Simulation summary

compound, symmetry, system, functional, remark, result
gas-phase dissociative electron attachment e⁻ + FeCp(NH2) → FeCp⁻ + NH2, -, -, ωB97M-V//ωB97X-D3(BJ), not checked against measurements, thermochemical threshold energy at 0 K 2.91 eV
CH2 adsorbed on Cl-precovered (5.4 nm⁻²) Si-terminated CoSi2(111), -, 1.12 nm² cell, rev-vdW-DF2, the surface itself rearranges; the layer rearranges into a lower form than its reference, net Bader charge on the adsorbate -0.84 e; work function change on adsorption -0.06 eV; highest harmonic wavenumber of the adsorbate 3086 cm-1
reaction Zr(Cp)* → Zr* + (Cp)* on Si-terminated ZrSi2(021) (axes c < a < b), -, -, RPBE//rev-vdW-DF2, this method puts whole depositions too far uphill, reaction energy (each species adsorbed separately) 2.16 eV
clean m-ZrO2(-111), -, "Cl atom (bonded to Zr of the surface) of reacted Si2Cl6 (split into Cl4Si2 (on O and Zr) and 2 × Cl (on Zr)), coverage 0.75 per nm²", r²SCAN+rVV10, other products may be lower, bond length Cl-Zr (to the surface) 2.54 Å; height above the adsorbate-free surface's top heavy atom 0.9 Å
boron nitride (BN), F-43m, "vacancy-assisted diffusion of substitutional Ga on B sites, path: the lowest for long-range travel, charge -3", HSE06, not checked against measurements, lowest principal value of the saddle's elastic dipole less the ground state's orientation average (positive if it expands the crystal) -8.9 eV; middle principal value of the saddle's elastic dipole less the ground state's orientation average (positive if it expands the crystal) -4.3 eV; highest principal value of the saddle's elastic dipole less the ground state's orientation average (positive if it expands the crystal) 14.4 eV
reaction 2 Ru(dmbd)(CO)3(g) + 3 SiH2I2(g) → Ru2Si3(s) + 6 C2H2(g) + 6 CO(g) + 7 H2(g) + 3 I2(g), -, "dmbd: 2,3-dimethylbutadiene", ωB97M-V with measured sublimation enthalpies and rev-vdW-DF2's formation energy of the solid, this method missed its lab check, reaction enthalpy at 298 K 17.53 eV
"Si(001)-(2×1), bare except at the reaction site", -, "reaction SiH2Cl* → SiH2* + Cl* (decomposition of an adsorbed fragment; the group's Cl moves to a surface Si atom that is three or more bonds from its site, and its Si atom bonds to a surface Si atom that is two bonds from its site) at the two atoms of one dimer (Si-SiH2Cl and Ge-Cl), 2.36 nm² cell", r²SCAN+rVV10, -, zero-point correction to the activation barrier -0.01 eV
B- and P-doped silica glass with B:P:Si = 3:2:14 (simulated as Si28B6P4O75), -, "reaction B-O + H2O → B-OH + H-O of one molecule with one B-O bond, at one 1.36 Å bond picked for a low transition state, with the attacked B bonded to 3 O, and the leaving O to 1 B and 1 Si at an angle of 160° to the bond, in the product", r²SCAN+rVV10, the glass is a bond-switching model, distance from the attacked B to the leaving O 2.57 Å; distance from the attacked B to the molecule's O 1.34 Å; distance from the molecule's O to the transferred H 3.03 Å; distance from the leaving O to the transferred H 0.99 Å
gas-phase protolysis Pt(CH3)3Cp + CH3OH → Pt(CH3O)(CH3)2Cp + CH4, -, -, PBE0-D3(BJ)//ωB97X-D3(BJ), the same calculation in ωB97M-V missed its lab check on transition metals' reaction enthalpies, reaction enthalpy at 298 K 26.6 kJ/mol
single Br atom adsorbed on a suspended 2H-MoS2 monolayer, -, -, HSE06, -, most stable charge with Fermi level in mid gap 0.00 e; highest stable charge 1 e; lowest stable charge -1 e
bare m-HfO2(-111) with adsorbed Si2H6, -, "coverage 0.76 per nm², reacted: split into SiH3 (on O) and SiH3 (on Hf), 1 Si-Si bond opened", rev-vdW-DF2//r²SCAN+rVV10, not checked against measurements; other products may be lower, reactive adsorption energy from the gas (negative if exothermic) -1.15 eV
LiCu2Ge, Fm-3m, -, r2SCAN, not checked against measurements, share of the projected density of states at the Fermi level (Li s orbitals) 1 %; share of the projected density of states at the Fermi level (Li p orbitals) 2 %; share of the projected density of states at the Fermi level (Cu s orbitals) 7 %; share of the projected density of states at the Fermi level (Cu p orbitals) 8 %; share of the projected density of states at the Fermi level (Cu d orbitals) 27 %; share of the projected density of states at the Fermi level (Ge s orbitals) 4 %
Cl-loss channel forming ZrCl2(NCO)⁻ in DEA to gaseous ZrCl3(NCO), -, -, ωB97M-V//ωB97X-D3(BJ), not checked against measurements; a ground state's spin is unsure; spin-contaminated, thermochemical threshold energy at 0 K 3.46 eV
rutile TiO2 with 1 Zn for Ti and 1 O vacancy in 8 formula units, -, "lowest arrangement found, stress-free, space group Cm, the ideal rutile cell's axes a ≤ b", r²SCAN+rVV10, "not checked against measurements; the cell is polar, so this may be a frozen ferroelectric's response; undoped rutile TiO2 comes out much too soft; includes local shifts around the defects", ionic polarization from formal charges 16.3 μC/cm²
Rh3Nb, Pm-3m, -, LAK, not checked against measurements, product ρλ of resistivity and mean free path (constant mean free path) 9.54 ×10⁻¹⁶ Ω m²
Ir(111) under 1.5% of biaxial tension, -, -, r²SCAN+rVV10, the program warned about an electronic state, work function 5.6 eV
"In-Ga-Zn oxide (amorphous, 1:2:1 metal atomic ratio)", -, "O atom (bonded to 1 Ga and 2 Zn; 2.47 Å from the defect) at an O vacancy (charge 0; the missing O was bonded to 1 In, 2 Ga and 1 Zn; nearest metals Ga at 1.6 Å, In at 1.7 Å, Ga at 2.1 Å, Zn at 2.5 Å and Zn at 3.6 Å)", HSE06 on r²SCAN geometries, such values missed their lab check; a learned potential made the glass, quadrupole coupling C_Q of ¹⁷O 4.23 MHz
the gas-phase dissociation VO(NH2)3 → VO(NH2)2 + NH2, -, -, PBE0-D3(BJ)//ωB97X-D3(BJ), not checked against measurements, bond dissociation energy at 0 K 2.97 eV
Si(100) (2×1) reconstructed surface with every dimer atom capped by one Cl, -, "reaction Cl* + B2H6 → H* + B2H5Cl, 1.18 nm² cell, gas at 10 Pa", transition-state theory on r²SCAN+rVV10, this method missed its lab check on sticking probabilities, Arrhenius activation energy of the reaction from the adsorbed state (250 °C) 1.80 eV; log10 of the prefactor of the reaction from the adsorbed state in s⁻¹ (250 °C) 11.2; log10 of the rate constant of the reaction from the adsorbed state in s⁻¹ (250 °C) -6.2; log10 of the reverse rate constant in s⁻¹ (250 °C) -3.9; log10 of the reaction probability per collision (250 °C) -19.6
SiHF(a) → SiH(a) + F(a) on Si-terminated C54-TiSi2(111) with 17.6 atoms/nm² of predeposited Si, -, 1.36 nm² cell, RPBE//rev-vdW-DF2, not checked against measurements; the surface itself rearranges; the layer rearranges into a lower form than its reference; an adsorbed state may be short-lived; the layer has a lower arrangement that the search missed; the search may have missed a lower arrangement of the layer, reaction energy (each species adsorbed separately) 0.38 eV
gaseous TaBr2, -, name: tantalum dibromide, r²SCAN-D4//ωB97X-D3(BJ), not checked against measurements; a ground state's spin is unsure, vertical ionization energy 7.85 eV; adiabatic ionization energy 7.52 eV; vertical electron affinity 1.24 eV; adiabatic electron affinity 1.39 eV; anion vertical detachment energy 1.45 eV
amorphous InGaZnO4 of low density (5.53 g/cm³), -, "O atom (neighbours Ga at 1.85 Å (which has 4 O), Ga at 1.88 Å (4 O), In at 2.11 Å (5 O); 2.6 Å from the defect) at an O vacancy holding one H (charge -1; as H on metal; the missing O was bonded to 2 In and 1 Ga; nearest metals Ga at 2.0 Å, In at 2.6 Å, In at 2.9 Å, Ga at 2.9 Å and Zn at 3.3 Å)", HSE06 ΔSCF on r²SCAN geometries, "not checked against measurements; a learned potential made the glass; metals trap two of the electrons, and in HSE06 such forms are almost never as stable as charge +1; without the cell's charged background, about 0.2 eV higher per unit of positive charge", core-level O 1s binding-energy shift (relative to its element's mean in the defect-free film) 0.25 eV
gas-phase reaction Zr(vinyl)4 → ZrH(vinyl)3 + C2H2, -, -, ωB97M-V, not checked against measurements; the saddle lies below the separated products, activation enthalpy at 298 K (one step) 152.9 kJ/mol; Gibbs energy of activation at 298 K and 1 bar (one step) 158 kJ/mol; Gibbs energy of activation at 500 K and 1 bar (one step) 160 kJ/mol; Gibbs energy of activation at 700 K and 1 bar (one step) 160 kJ/mol; activation entropy at 298 K and 1 bar (one step) -17 J/(mol K)
Cu2O(100) with 5.6×10¹⁴ cm⁻² bridging OH (copper native oxide model), -, "reaction O-H* + HfCl4 → O-HfCl3* + HCl at a full inhibitor layer of aniline (bound by aniline + OH* → C6H6N* + H2O; 4.2 per nm²), 1.43 nm² cell", rev-vdW-DF2//r²SCAN+rVV10, not checked against measurements, "transition-state energy (relative to the separated reactants) 1.60 eV; activation barrier (from the adsorbed state) 1.94 eV; shift of the transition-state energy by the inhibitor (inhibited less uninhibited surface, each at its best site) 2.11 eV; reaction energy (from the separated reactants to the adsorbed products) 1.45 eV; reaction energy (from the separated reactants to the separated products) 1.07 eV"
"Zr-doped β-Ga2O3 (C2/m, 4.17% of Ga sites substituted, 1.6×10²¹ cm⁻³)", -, "periodic array of neutral dopants, site beside 6 O, at the undoped r2SCAN lattice, site symmetry m, no spin-orbit coupling", r2SCAN, not checked against measurements, mean energy of the Zr d level in the conduction band (above the valence band edge) 5.23 eV; bottom of the Zr d level in the conduction band (above the valence band edge) 4.80 eV; top of the Zr d level in the conduction band (above the valence band edge) 5.52 eV; filling of the Zr d level in the conduction band 0.0 %; share on Zr of the Zr d level in the conduction band 67 %
second intermediate in the aqueous cleavage of the Si-N bond of Si(NHSiH3)(OH)2-NHSiH3 (a cluster model of silicon nitride) by HF with H3O⁺, -, "3 further explicit waters, etchant at 1 mol/L, its parts already together, associative path; at this point: adduct", ωB97M-V/SMD//B3LYP-D4, -, Si-N Wiberg bond order (bond to the leaving group) 0.45; intrinsic atomic orbital charge on the central Si 1.88 e; intrinsic atomic orbital charge on the leaving N -0.93 e; Si-F Wiberg bond order (new bond) 0.58
Zr-substituted rutile TiO2 (1 Zr_Ti per 16-f.u. cell), -, "stress-free, space group Fmmm, the ideal rutile cell's axes a ≤ b", LDA, not checked against measurements; functionals disagree on whether it's polar; undoped rutile TiO2 comes out much too soft; includes local shifts around the defects, ionic polarization from formal charges 0.0 μC/cm²
α-quartz SiO2, P3221, Gd on Si's site, DD-RSH-CAM, a charge may not be stable; the carriers may be the host's own; the host's gap may be too wide; this method missed its lab check; 4f levels left out, transition level above valence band (+1/0) 3.65 eV; transition level below conduction band (+1/0) 7.27 eV
"fluorinated ZnO(10-10) in the wurtzite structure, 11.9×10¹⁴ F/cm²", -, "ligand transfer F* + TiCl4 → Cl* + TiFCl3, which hands Cl to a top Zn atom (originally bonded to 4 F and 1 O), 1.34 nm² cell", RPBE//r²SCAN+rVV10, "not checked against measurements; includes a rearrangement after desorption; the surface is metastable, as it has a lower form", desorption energy of the gaseous product -1.71 eV
amorphous Ga2O3, -, "Ga atom (bonded to 4 O; 1.57 Å from the defect) at an O vacancy holding one H (charge -1; as H on metal; the missing O was bonded to 3 Ga; nearest metals Ga at 1.3 Å, Ga at 1.6 Å, Ga at 2.6 Å, Ga at 3.5 Å and Ga at 3.5 Å)", r2SCAN, "such values missed their lab check; a learned potential made the glass; metals trap two of the electrons, and in HSE06 such forms are almost never as stable as charge +1", quadrupole coupling C_Q of ⁷¹Ga 22.3 MHz; field-gradient asymmetry η 0.37
B2 RuHf, -, r2SCAN structure, r²SCAN+SOC, -, ballistic conductance per area (across the (001) plane) 0.317 ×10¹⁵ S/m²; ballistic conductance per area (across the (110) plane) 0.312 ×10¹⁵ S/m²; ballistic conductance per area (across the (111) plane) 0.309 ×10¹⁵ S/m²
WC, P-6m2, "free-standing 1.75 nm thick (11-20) film, 12 atomic layers", RPBE on rescaled r²SCAN geometries, this method missed its lab check on elements' work functions, work function 4.48 eV